Simulation summary

Crystal; Space group; System; Theory; Remark; Result
InGaZnO4 (amorphous); -; "O atom (bonded to 2 In and 1 Ga; 3.60 Å from the defect) at interstitial H (charge -1; as H on metal; nearest metals Zn at 1.7 Å, In at 2.1 Å, Zn at 2.9 Å, Ga at 3.0 Å and In at 3.2 Å)"; DFT (r2SCAN); "not checked against measurements; a learned potential made the glass; usually not the lowest form at this charge; includes a lasting rearrangement of the glass; without the cell's charged background, about 0.2 eV higher per unit of positive charge; with the core hole its sign may differ"; "initial-state O 1s core-level binding energy shift relative to the O average in the defect-free film -0.07 eV; initial-state chemical shift of the O 1s XPS binding energy from the same atom's defect-free value 0.08 eV"
*MoOCl4 → *MoCl4 + *O over Mo(321); -; -; rev-vdW-DF2; "this method missed its lab check; it probably has a faster way to split; only an estimate, as no saddle converged; further bonds break past the saddle"; "E_TS − E_IS, with the adsorbed reactant as initial state 0.28 eV; apparent activation energy relative to the gas-phase reactant -6.59 eV"
SiCl4 on fully dehydroxylated α-quartz SiO2(0001), closed by siloxane bridges; -; 0.70 intact molecules per nm²; ωB97M-V//r2SCAN+rVV10; not checked against measurements; adsorption energy E_ads (negative = exothermic) -0.38 eV
bare TiN (100) substrate; -; "F atom (in F5Mo; bonded to Mo, and to Ti of the surface; one of 4 alike) of the adsorbed product of the step MoF6 → MoF5* + F*, adsorbed at a surface density of 0.86 × 10¹⁴ per cm²"; PBEsol ΔSCF on r2SCAN+rVV10 geometries; "not checked against measurements; the program warned about the relaxation's electronic state; may be in another magnetic state; the product may have lower forms"; F 1s core-level shift (CLS) from F bound to Mo in gas-phase MoF6 after conversion to the vacuum scale by adding the adsorbate-free surface's work function -5.69 eV
an isolated pair of neutral As and Os atoms; -; lowest electronic state found; scalar-relativistic r2SCAN; -; "HOMO energy at 1.4 Å -5.04 eV; HOMO energy at 1.5 Å -5.12 eV; HOMO energy at 1.6 Å -5.12 eV; HOMO energy at 1.8 Å -5.05 eV; HOMO energy at 2 Å -4.95 eV"
gas-phase reaction TiF4 + H2O → TiF3(OH) + HF; -; -; ωB97M-V//PBE0-D3(BJ); not checked against measurements; "reaction enthalpy ΔH_r at T = 298 K 39.2 kJ mol⁻¹; G(products) − G(reactants) at 298 K and 1 bar 32 kJ mol⁻¹; G(products) − G(reactants) at 500 K and 1 bar 27 kJ mol⁻¹; G(products) − G(reactants) at 700 K and 1 bar 22 kJ mol⁻¹"
Ti at the Ir(111)/β-Si3N4(0001) coincidence interface; -; Γ = 1/1.60 atoms/nm², 25:3 interface supercell, twisted by 30°, Si3N4 lattice strained 3.2% and 3.2%; DFT-PBEsol; "the same calculation in r2SCAN missed its lab check; an idealized interface, with no sites tried inside the Si3N4"; Rice-Wang change in cleavage work per impurity atom (negative when embrittling), impurity left on the Ir side of the cleaved interface 0.28 eV
GaSb; F-43m; In on Ga's site at the intrinsic stacking fault on (111), in the q = 0 charge state; PBEsol on r2SCAN geometries; not checked against measurements; E_seg at the site nearest the fault plane, negative for binding -0.029 eV
vapor-phase elimination of atomic O from BrO2 to give BrO; -; -; r2SCAN-D4//ωB97X-D3(BJ); not checked against measurements; 0 K bond dissociation energy 2.36 eV
the reaction H2* → 2 H* on Rh(111) precovered with 7.9 O per nm²; -; 1.01 nm² cell; harmonic transition-state theory on r2SCAN+rVV10//rev-vdW-DF2; "the same calculation in rev-vdW-DF2 missed its lab check on clean surfaces' barriers; the layer rearranges into a higher form than its reference, and a lower one may exist; the search may have missed a lower arrangement of the layer; getting through the layer probably has a higher barrier; the slab's lower magnetic state isn't used"; "log10 of the rate constant of the forward reaction in s⁻¹ at 200 °C 10.5; log10 of the rate constant of the forward reaction in s⁻¹ at 300 °C 10.4; log10 of the rate constant of the forward reaction in s⁻¹ at 400 °C 10.4; log₁₀(k_−1/s⁻¹), reverse step, per site with θ = 1 for each reacting adsorbate, T = 300 °C 8.7; log10 of the reactive uptake coefficient at 300 °C, excluding site blocking by the layer -1.1"
amorphous In-Ga-Zn-O (In:Ga:Zn = 2:2:1); -; "O atom (bonded to 3 Ga; 3.20 Å from the defect) at interstitial H (charge +1; as a hydroxyl; nearest metals Zn at 2.3 Å, Zn at 2.5 Å, In at 2.7 Å, Ga at 2.9 Å and Ga at 3.0 Å)"; HSE06 on r2SCAN geometries; "such values missed their lab check; a learned potential made the glass; includes a lasting rearrangement of the glass"; ¹⁷O quadrupolar coupling constant C_Q 5.24 MHz
gaseous AlCl2(NMe2)⁺; -; doublet, cation of: dichloro(dimethylamido)aluminium; ωB97X-D3(BJ); -; ZPVE 2.306 eV